Calculated properties

We ran GGA-PBEsol on Ga3PAs2 (Imm2) and found that its calculated band gap is 0.85 eV.